Relaxed structures from a DFT study of Ge on Ga's site at the As core of the 90° Shockley partial in GaAs (F-43m)

They can include metastable forms and reference structures, such as a clean host or a free molecule. Learned potentials proposed many of the starting structures, and made any amorphous part.

The defect in the dipole's cell (As288Ga287Ge, charge +1), relaxed in r2SCAN:
576
Lattice="19.6274 -19.6999 0.0151 21.968 19.6999 -0.0305 0 0 16.0337" pbc="T T T"
As 20.432 -16.826 0.01
Ga 22.725 -15.998 0.01
As 15.687 -13.527 0.01
As 22.625 -13.541 0.007
Ga 18.012 -12.706 0.011
As 10.977 -10.252 0.021
As 17.974 -10.247 0.008
Ga 20.295 -9.433 0.006
As 20.327 -6.974 0.006
As 27.2 -6.994 -0.001
Ga 22.645 -6.154 0.002
Ga 29.503 -6.211 0.018
Ga 8.596 -6.114 0.017
Ga 15.707 -6.139 0
As 8.504 -3.659 0.017
As 22.767 -3.691 0
As 29.559 -3.75 0.012
Ga 3.81 -2.866 0.014
Ga 18.193 -2.868 0
As 18.536 -0.424 0
Ga 1.105 0.415 0.021
As 35.459 2.826 0.001
As 21.143 2.872 -0.004
As 14.36 2.998 -0.01
Ga 16.641 3.749 -0.001
Ga 23.469 3.714 -0.006
Ga 37.775 3.718 -0.013
As 30.601 6.118 0.033
As 16.709 6.185 0.005
As 23.576 6.166 -0.002
Ga 19 6.991 -0.002
Ga 25.897 6.987 0.003
Ga 32.976 6.962 -0.001
As 12.132 9.407 -0.014
As 19.02 9.438 0.002
As 25.942 9.443 -0.001
Ga 14.427 10.2 0.025
Ga 21.315 10.266 -0.006
Ga 28.266 10.265 0.011
As 21.278 12.72 -0.009
As 28.247 12.726 -0.006
Ga 16.686 13.46 -0.009
Ga 23.58 13.545 -0.012
As 23.472 15.999 -0.022
Ga 18.85 16.796 -0.02
As 3.446 -0.417 0.077
Ga 7.909 0.396 0.058
Ge 30.582 3.628 0.083
As 14.403 12.641 0.067
Ga 31.868 -3.033 0.216
Ga 13.889 0.616 0.268
As 32.429 -0.64 0.737
Ga 11.645 0.606 1.302
As 34.726 -0.618 1.747
Ga 12.181 -6.048 1.943
As 12.243 -3.568 1.851
Ga 24.328 0.424 1.932
As 10.971 2.928 1.894
Ga 8.704 7.005 1.944
As 16.984 -16.816 2.013
Ga 19.292 -15.984 2.016
As 19.174 -13.533 2.013
As 26.046 -13.51 1.988
Ga 14.492 -12.731 2.018
Ga 21.481 -12.716 2.01
As 14.472 -10.254 2.01
As 21.442 -10.261 2.007
As 28.305 -10.262 1.988
Ga 30.614 -9.515 2.001
Ga 9.82 -9.384 2.033
Ga 16.81 -9.428 2.015
Ga 23.743 -9.437 2.007
As 30.604 -7.086 2.008
As 16.844 -6.962 2.019
As 23.769 -6.984 2.005
As 9.83 -6.896 2.016
Ga 19.182 -6.151 2.011
Ga 26.072 -6.181 2.001
As 5.024 -3.67 2.026
As 19.309 -3.691 2.016
As 26.162 -3.722 1.999
Ga 35.108 -3.041 2.01
Ga 21.645 -2.859 2.001
Ga 28.465 -2.949 2.014
Ga 14.687 -2.808 1.978
As 28.775 -0.484 1.951
As 21.975 -0.409 1.982
Ga 17.502 0.411 2.03
Ga 39.274 0.431 1.973
As 4.238 2.869 1.999
As 17.718 2.868 2.003
As 24.641 2.874 1.982
Ga 34.196 3.606 1.994
Ga 6.493 3.749 1.96
Ga 20.018 3.7 2.003
Ga 27.002 3.692 2.032
Ga 13.212 3.817 1.968
As 34.113 6.091 2.003
As 13.269 6.236 2.001
As 20.125 6.155 2.003
As 27.076 6.151 2.004
Ga 15.572 6.982 2.01
Ga 22.428 6.992 2.004
As 15.579 9.418 2.025
As 22.468 9.448 2.001
As 29.466 9.429 2.009
Ga 17.867 10.239 2.008
Ga 24.779 10.277 2.003
As 17.829 12.687 2.007
As 24.759 12.735 1.996
Ga 20.114 13.523 1.997
Ga 27.077 13.571 2.002
As 20.004 15.976 1.985
Ga 22.284 16.816 1.981
As 21.958 19.272 1.986
Ga 32.889 -6.312 2.115
Ga 7.346 -2.792 2.064
As 15.212 -0.399 2.059
Ga 4.648 0.421 2.065
As 31.708 2.779 2.137
Ga 29.417 6.945 2.072
As 32.857 -3.878 2.239
As 7.031 -0.34 2.202
Ga 31.012 0.374 2.446
As 11.757 -0.362 3.632
Ga 11.195 -2.75 3.913
As 38.076 -0.43 3.915
Ga 27.636 0.399 3.91
Ga 35.696 0.413 3.882
Ga 9.859 3.797 3.923
As 9.846 6.229 3.941
As 20.44 -16.825 4.019
Ga 22.734 -15.997 4.022
As 15.681 -13.54 4.018
As 22.62 -13.546 4.014
Ga 18.007 -12.716 4.015
Ga 24.912 -12.726 4.007
As 10.984 -10.254 4.029
As 17.975 -10.258 4.013
As 24.866 -10.279 4.008
Ga 27.161 -9.483 3.998
Ga 13.311 -9.38 4.007
Ga 20.295 -9.441 4.011
As 20.329 -6.984 4.01
As 27.158 -7.048 4.005
As 13.327 -6.894 3.983
Ga 29.466 -6.34 4.012
Ga 22.642 -6.157 4.007
Ga 15.685 -6.106 4.021
Ga 8.674 -5.998 4.027
As 29.461 -3.922 4.002
As 36.236 -3.77 4.034
As 22.759 -3.7 4.003
As 15.781 -3.641 4.029
As 8.701 -3.493 4.03
Ga 3.784 -2.878 4.019
Ga 25.071 -2.88 4
Ga 18.164 -2.848 4.017
As 3.443 -0.424 4.018
As 25.341 -0.424 3.975
Ga 1.127 0.42 3.996
Ga 14.055 0.395 4.046
Ga 20.874 0.421 4.022
As 28.141 2.825 4.037
As 14.286 2.868 3.956
As 21.158 2.872 4.001
As 35.409 2.858 3.996
As 7.574 2.995 3.989
Ga 16.58 3.682 4.001
Ga 23.486 3.707 3.997
Ga 37.757 3.703 3.976
As 16.679 6.137 4.011
As 23.59 6.167 4.001
Ga 12.136 7.012 4.003
Ga 18.976 6.961 4.006
Ga 25.913 6.999 4.012
Ga 32.945 6.958 4.017
As 12.127 9.44 4.01
As 19.008 9.413 4.007
As 25.966 9.464 4.002
Ga 14.436 10.19 4.038
Ga 21.303 10.252 4.006
Ga 28.298 10.301 4.011
As 21.269 12.707 4.001
As 28.307 12.784 3.997
Ga 16.686 13.478 4.02
Ga 23.569 13.534 3.997
As 23.454 15.987 3.987
Ga 18.851 16.816 3.981
As 18.526 -0.405 4.074
Ga 30.542 3.627 4.145
As 30.599 6.105 4.083
As 14.421 12.62 4.08
Ga 31.67 -3.048 4.237
Ga 8.071 0.605 4.288
As 31.155 -0.636 4.766
Ga 10.31 0.596 5.327
As 28.852 -0.623 5.763
As 34.778 -0.479 5.928
Ga 39.251 0.42 5.93
As 10.941 2.92 5.905
As 16.956 -16.824 6.016
Ga 19.273 -15.996 6.02
As 19.163 -13.541 6.023
As 26.045 -13.508 6.025
Ga 14.515 -12.694 6.02
Ga 21.473 -12.725 6.02
As 21.433 -10.269 6.018
As 28.308 -10.264 6.002
As 14.489 -10.23 6.007
Ga 30.609 -9.489 6.03
Ga 9.818 -9.384 6.032
Ga 16.822 -9.42 6.015
Ga 23.735 -9.447 6.01
As 30.602 -7.057 6.039
As 16.857 -6.962 6.01
As 23.756 -6.996 6.013
As 9.829 -6.897 6.029
Ga 19.191 -6.152 6.013
Ga 26.059 -6.208 6.011
Ga 12.178 -6.048 6.008
As 26.127 -3.759 6.011
As 5 -3.7 6.014
As 19.318 -3.697 6.009
As 12.231 -3.563 6.005
Ga 28.424 -3.03 5.986
Ga 21.652 -2.865 6.01
Ga 35.078 -2.946 6.019
Ga 7.307 -2.811 6.014
As 21.987 -0.418 6.018
Ga 24.301 0.438 6
As 4.234 2.874 6.014
As 17.697 2.864 6.01
As 24.616 2.883 6.01
Ga 13.232 3.709 5.97
Ga 20.012 3.688 6.003
Ga 26.965 3.706 6.012
Ga 34.235 3.699 6.039
Ga 6.5 3.752 6.019
As 20.119 6.147 6.009
As 13.256 6.159 5.99
As 27.073 6.164 6.016
As 34.158 6.159 6.014
Ga 8.709 6.996 5.963
Ga 15.552 6.955 6.017
Ga 22.427 6.979 6.005
As 15.572 9.398 6.039
As 22.465 9.436 6.006
As 29.457 9.455 6.024
Ga 17.865 10.219 6.012
Ga 24.778 10.263 6.006
As 17.837 12.665 6.011
As 24.749 12.719 5.999
Ga 20.114 13.529 6.003
Ga 27.065 13.547 5.996
As 20.004 15.987 5.99
Ga 22.287 16.826 5.99
As 21.974 19.285 5.965
Ga 32.896 -6.293 6.092
Ga 14.644 -2.779 6.056
As 6.75 -0.403 6.095
Ga 4.47 0.412 6.056
Ga 17.326 0.419 6.07
As 31.909 2.827 6.145
Ga 29.412 6.983 6.057
As 32.865 -3.855 6.171
As 14.934 -0.331 6.197
Ga 32.554 0.444 6.458
As 10.2 -0.388 7.637
Ga 10.816 -2.774 7.913
As 25.506 -0.423 7.938
Ga 27.894 0.418 7.897
Ga 35.931 0.392 7.884
Ga 9.874 3.767 7.925
As 20.428 -16.827 8.028
Ga 22.722 -15.999 8.027
As 15.682 -13.528 8.027
As 22.624 -13.542 8.024
Ga 18.007 -12.707 8.028
Ga 24.908 -12.683 8.016
As 10.983 -10.245 8.038
As 17.972 -10.248 8.025
As 24.879 -10.239 8.016
Ga 13.318 -9.409 8.014
Ga 20.293 -9.434 8.023
Ga 27.183 -9.443 8.005
As 20.326 -6.976 8.023
As 27.2 -6.993 8.016
As 13.357 -6.939 7.99
Ga 22.643 -6.155 8.019
Ga 29.503 -6.206 8.035
Ga 8.596 -6.112 8.034
Ga 15.707 -6.137 8.017
As 36.227 -3.795 8.005
As 8.504 -3.658 8.034
As 15.834 -3.682 8.012
As 22.764 -3.694 8.017
As 29.56 -3.746 8.029
Ga 3.81 -2.867 8.031
Ga 18.192 -2.868 8.017
Ga 25.082 -2.867 8.01
As 18.535 -0.424 8.017
As 38.225 -0.436 7.967
Ga 1.104 0.415 8.039
Ga 20.852 0.422 8
As 35.442 2.829 8.02
As 7.63 2.876 7.999
As 21.139 2.871 8.012
As 28.183 2.858 7.983
As 14.361 2.998 8.007
Ga 16.643 3.749 8.016
Ga 23.464 3.711 8.01
Ga 37.758 3.715 8.005
As 30.602 6.11 8.047
As 9.841 6.201 7.961
As 16.709 6.184 8.022
As 23.577 6.165 8.014
Ga 12.138 6.975 7.992
Ga 19 6.991 8.015
Ga 25.902 6.984 8.018
Ga 32.939 6.97 8.016
As 12.132 9.407 8.004
As 19.021 9.437 8.02
As 25.944 9.442 8.015
Ga 14.426 10.202 8.042
Ga 21.316 10.266 8.011
Ga 28.268 10.269 8.026
As 21.278 12.72 8.008
As 28.246 12.729 8.011
Ga 16.685 13.462 8.008
Ga 23.58 13.546 8.005
As 23.471 16 7.996
Ga 18.848 16.798 7.997
As 3.445 -0.417 8.095
Ga 7.909 0.396 8.075
Ga 30.579 3.627 8.099
As 14.402 12.643 8.084
Ga 31.868 -3.018 8.232
Ga 13.89 0.616 8.285
As 32.427 -0.626 8.739
Ga 11.645 0.607 9.319
As 34.721 -0.616 9.757
As 12.243 -3.566 9.868
Ga 24.323 0.426 9.946
As 10.972 2.928 9.911
As 16.976 -16.815 10.03
Ga 19.286 -15.985 10.034
As 19.172 -13.533 10.029
As 26.046 -13.509 10.005
Ga 14.478 -12.737 10.032
Ga 21.48 -12.716 10.026
As 14.47 -10.257 10.025
As 21.441 -10.261 10.024
As 28.305 -10.262 10.005
Ga 30.614 -9.514 10.018
Ga 9.818 -9.38 10.044
Ga 16.807 -9.43 10.031
Ga 23.743 -9.436 10.023
As 30.604 -7.084 10.024
As 16.843 -6.963 10.035
As 23.769 -6.983 10.022
As 9.83 -6.892 10.033
Ga 19.181 -6.152 10.028
Ga 26.073 -6.179 10.017
Ga 12.182 -6.046 9.959
As 5.025 -3.67 10.044
As 19.307 -3.692 10.033
As 26.165 -3.72 10.014
Ga 35.105 -3.036 10.025
Ga 21.643 -2.859 10.017
Ga 28.467 -2.937 10.029
Ga 14.688 -2.808 9.995
As 28.791 -0.476 9.963
As 21.971 -0.41 10
Ga 17.502 0.411 10.048
Ga 39.27 0.432 9.99
As 4.237 2.869 10.015
As 17.718 2.868 10.022
As 24.632 2.874 10.001
Ga 34.156 3.585 10.023
Ga 6.493 3.75 9.976
Ga 20.019 3.699 10.021
Ga 26.995 3.679 10.003
Ga 13.213 3.817 9.985
As 27.083 6.145 10.014
As 34.103 6.081 10.008
As 13.27 6.236 10.018
As 20.125 6.154 10.02
Ga 8.704 7.006 9.961
Ga 15.572 6.982 10.026
Ga 22.429 6.99 10.018
Ga 29.426 6.958 10.046
As 15.579 9.419 10.041
As 22.469 9.447 10.018
As 29.462 9.439 10.029
Ga 17.867 10.24 10.025
Ga 24.781 10.277 10.017
As 17.829 12.688 10.024
As 24.759 12.735 10.013
Ga 20.113 13.524 10.013
Ga 27.078 13.57 10.019
As 20.002 15.977 10.001
Ga 22.282 16.816 9.998
As 21.955 19.273 10.003
Ga 32.888 -6.307 10.131
Ga 7.346 -2.792 10.081
As 15.213 -0.399 10.077
Ga 4.647 0.421 10.082
As 7.031 -0.34 10.219
As 31.708 2.774 10.158
As 32.854 -3.872 10.254
Ga 31.032 0.398 10.466
As 11.757 -0.362 11.649
Ga 11.195 -2.75 11.93
As 38.071 -0.429 11.933
Ga 27.638 0.399 11.913
Ga 35.688 0.413 11.894
Ga 9.859 3.797 11.94
As 20.44 -16.825 12.034
Ga 22.734 -15.997 12.037
As 15.679 -13.541 12.03
As 22.62 -13.546 12.031
Ga 18.006 -12.717 12.031
Ga 24.912 -12.725 12.024
As 10.984 -10.255 12.041
As 17.974 -10.259 12.03
As 24.866 -10.278 12.024
Ga 27.161 -9.483 12.014
Ga 13.311 -9.381 12.02
Ga 20.294 -9.442 12.028
As 20.329 -6.984 12.027
As 27.159 -7.047 12.022
As 13.326 -6.895 11.999
Ga 29.467 -6.338 12.028
Ga 22.642 -6.157 12.023
Ga 15.685 -6.106 12.037
Ga 8.674 -5.998 12.044
As 29.462 -3.919 12.016
As 36.234 -3.767 12.05
As 22.759 -3.7 12.019
As 15.781 -3.641 12.046
As 8.701 -3.493 12.048
Ga 3.784 -2.878 12.036
Ga 25.072 -2.88 12.013
Ga 18.163 -2.848 12.034
As 3.442 -0.424 12.035
As 25.343 -0.424 11.987
Ga 1.126 0.42 12.012
Ga 20.873 0.421 12.039
As 28.136 2.828 12.029
As 14.286 2.868 11.973
As 21.158 2.872 12.022
As 35.404 2.857 12.014
As 7.574 2.995 12.005
Ga 16.58 3.682 12.018
Ga 23.487 3.707 12.012
Ga 37.754 3.702 11.999
As 16.679 6.137 12.028
As 9.846 6.229 11.958
As 23.591 6.167 12.017
Ga 12.136 7.013 12.019
Ga 18.976 6.961 12.022
Ga 25.914 6.999 12.008
Ga 32.945 6.958 12.017
As 12.127 9.441 12.026
As 19.008 9.413 12.024
As 25.966 9.464 12.017
Ga 21.303 10.252 12.021
Ga 28.298 10.303 12.025
As 21.269 12.707 12.017
As 28.307 12.785 12.018
Ga 16.685 13.48 12.036
Ga 23.569 13.534 12.013
As 23.454 15.987 12.004
Ga 18.849 16.817 11.998
As 18.526 -0.405 12.092
Ga 14.056 0.395 12.064
Ga 30.53 3.637 12.12
As 30.596 6.111 12.078
Ga 14.436 10.19 12.054
As 14.42 12.621 12.094
Ga 31.672 -3.048 12.258
Ga 8.071 0.606 12.305
As 31.155 -0.635 12.788
Ga 10.31 0.597 13.343
As 28.85 -0.628 13.769
As 34.774 -0.475 13.948
Ga 39.251 0.419 13.945
As 10.941 2.92 13.922
As 16.962 -16.825 14.031
Ga 19.278 -15.996 14.036
As 19.164 -13.541 14.038
As 26.045 -13.507 14.042
Ga 14.523 -12.694 14.034
Ga 21.474 -12.724 14.037
As 21.433 -10.269 14.035
As 28.308 -10.264 14.018
As 14.488 -10.231 14.022
Ga 30.609 -9.489 14.046
Ga 9.82 -9.388 14.043
Ga 16.823 -9.421 14.032
Ga 23.735 -9.447 14.027
As 16.857 -6.963 14.026
As 23.756 -6.996 14.029
As 9.829 -6.9 14.046
Ga 19.191 -6.152 14.03
Ga 26.059 -6.209 14.027
Ga 12.178 -6.05 14.024
As 26.126 -3.76 14.026
As 5 -3.7 14.032
As 19.319 -3.697 14.025
As 12.23 -3.565 14.022
Ga 28.424 -3.037 14.002
Ga 21.653 -2.865 14.026
Ga 35.078 -2.946 14.038
Ga 7.306 -2.811 14.031
As 21.989 -0.417 14.035
Ga 24.305 0.436 14.011
As 4.234 2.874 14.03
As 17.697 2.865 14.028
As 24.625 2.883 14.031
Ga 13.231 3.71 13.986
Ga 20.012 3.688 14.021
Ga 26.971 3.72 13.991
Ga 6.5 3.752 14.035
As 20.12 6.147 14.026
As 13.255 6.159 14.007
As 27.064 6.171 14.028
As 34.161 6.16 14.019
Ga 8.709 6.996 13.979
Ga 15.552 6.955 14.034
Ga 22.427 6.98 14.02
Ga 29.399 6.975 14.036
As 22.465 9.437 14.023
As 29.459 9.449 14.045
Ga 17.865 10.219 14.028
Ga 24.777 10.262 14.02
As 17.837 12.666 14.027
As 24.749 12.718 14.016
Ga 20.114 13.528 14.019
Ga 27.065 13.548 14.014
As 20.004 15.987 14.006
Ga 22.287 16.825 14.007
As 21.974 19.285 13.982
As 30.602 -7.057 14.055
Ga 32.897 -6.297 14.109
Ga 14.643 -2.78 14.073
As 6.75 -0.403 14.111
Ga 4.47 0.412 14.072
Ga 17.326 0.419 14.088
Ga 34.255 3.705 14.066
As 15.572 9.398 14.055
As 32.867 -3.859 14.189
As 14.934 -0.331 14.214
As 31.892 2.824 14.16
Ga 32.542 0.416 14.501
As 10.199 -0.389 15.653
Ga 10.816 -2.775 15.93
Ga 27.915 0.39 15.902
Ga 35.934 0.383 15.903
Ga 9.873 3.767 15.942
Ga 24.908 -12.683 16.033
As 24.879 -10.239 16.033
Ga 13.32 -9.415 16.031
Ga 27.183 -9.444 16.022
As 13.355 -6.943 16.007
As 36.228 -3.796 16.022
As 15.833 -3.684 16.028
Ga 25.086 -2.866 16.025
As 25.511 -0.415 15.952
As 38.228 -0.438 15.984
Ga 20.854 0.422 16.017
As 7.63 2.876 16.016
As 28.176 2.864 16.005
As 9.84 6.201 15.978
Ga 12.137 6.975 16.009
